First-principles data

intermetallic Sr2PtZn7 [C222] by r²SCAN -> a 5.982 Å, length of lattice vector b 6.026 Å, unit-cell parameter c 10.95 Å
tin cobalt germanide SnCoGe [F-43m], (110) slab, slab thickness = 18.7 Å by LDA (remark: doubtful: the k-mesh, or the interpolation on it, may be too coarse) -> electronic DOS in a window of about ±0.2 eV centered on the Fermi energy 0.619 states/eV per atom
In2Al5GaP6Sb2 [Pm] by GGA-PBEsol -> formation energy -0.3 eV per atom
gold tin antimonide AuSn4Sb2 [C2/m], (100) slab, slab thickness = 17.8 Å by r²SCAN -> WF 4.4 eV